Simulation summary

compound & space group & system & functional & remark & result \\
\hline
TaNbW2Se8 & #65 & - & DFT-PBE & doubtful: it includes the strain energy of another functional's geometry & formation energy from the elements -0.33 eV per atom \\
ordered Ga0.5Al0.5Sb & #115 & - & DFT-PBEsol & without LO-TO splitting & top zone-centre optical mode 325 cm⁻¹ \\
Ti3VO6 & #6 & +2% uniaxial strain along [010] & SCAN & - & DOS near EF (about ±0.2 eV) 0.318 states/eV per atom; spin polarization P close to the Fermi level -26.71 %; largest on-site spin moment 1.738 μB \\
NiPtAg2Cu4 & P4/mmm & -1.2% biaxial strain in the (001) plane & DFT-r2SCAN & - & DOS near EF (about ±0.4 eV) 0.369 states/eV per atom \\
LiSrZrNbO6 & #216 & - & optB88-vdW & without LO-TO splitting & top zone-centre optical mode 889 cm⁻¹ \\
Cr3Hf3C4 & #164 & at 5 GPa & MACE-MPA-0 (machine-learned potential) & - & volume 12.2 Å³ per atom \\
InAl5N6 & Cm & +1.2% biaxial strain in the (100) plane & CHGNet 0.3.0 (machine-learned potential) & - & volume 11.6 Å³ per atom \\
YScInAlO6 & #146 & -1.5% uniaxial strain along [1-100] & DFT-PBE & - & volume 12.0 Å³ per atom \\
TaTiC2 & #123 & +1.6% uniaxial strain along [100] & DFT-PBEsol & - & computed energy gap 0.00 eV \\
SnPtSe4 & - & two-dimensional crystal, +2.4% uniaxial strain in its plane, at right angles to a shortest lattice vector & DFT-PBE & - & strain energy Es 4.747 meV/atom; uniaxial stress (tension positive) 1.510 N/m \\
NbTi3Si8 & #25 & +2% uniaxial strain along [100], other dimensions held & rSCAN & doubtful: the average over energy may be far from the value at the Fermi level itself, and can even change the other way & DOS near EF (about ±0.4 eV) 0.313 states/eV per atom \\
Cd2HgSTe2 & #44 & +0.8% uniaxial strain along [001] & DFT-HSE06 & - & computed energy gap 0.64 eV \\